Computed values

When ZrTe (P4/nmm, no. 129) is calculated with DFT (r2SCAN), the shear modulus is 31 GPa and the Young's modulus is 75 GPa. When Hf3Tc2Ni (P4/mmm, no. 123) is calculated with DFT (r2SCAN), the surface energy of the lowest termination of the easiest face is 1.60 J/m² and the work function of the lowest termination of the easiest face is 3.30 eV. We ran DFT (PBEsol) on Zr4GaN2 (P63/mmc) and found that its density is 6.91 g/cm³, its energy above competing phases is 90 meV/atom and its states at Fermi level is 0.64 per eV per atom. When MgTi5O10 (P21, no. 4) is calculated with r2SCAN+U, the volume is 11.6 Å³ per atom.